Calculated properties

PbCdS<sub>2</sub> [R-3m, No. 166] by HSE → computed bandgap 1.57 eV
B2 IrAl by GGA-PBE → average volume per atom 13.7 Å³ per atom
ordered Sc<sub>0.5</sub>Al<sub>0.5</sub>N [P3m1, No. 156], pressure: 12 GPa by GGA-PBE (remark: without LO-TO splitting) → maximum zone-center phonon frequency (no LO-TO splitting) 696 cm^-1
Hf<sub>2</sub>SnGeO<sub>8</sub> [Immm, No. 71], pressure: 2.5 GPa by MACE-MPA-0 (machine-learned potential) (remark: without LO-TO splitting) → maximum zone-center phonon frequency (no LO-TO splitting) 766 cm^-1
ordered Na<sub>0.5</sub>Li<sub>0.5</sub>Br [P4/mmm, No. 123], with the lattice vectors of NaLiCl<sub>2</sub> by GGA-PBEsol → computed lowest direct bandgap 5.067 eV
MoSSe, sheet by HSE (remark: doubtful) → EA 3.43 eV
Co<sub>2</sub>Pt<sub>2</sub>SiGe [P3m1, No. 156] by PET-OMat-S (machine-learned potential) → minimum optical phonon frequency ω<sub>min</sub> at the Γ point (imaginary modes negative) 91.62 cm^-1
TaVCN [P3m1, No. 156] by r²SCAN → average volume per atom 10.2 Å³ per atom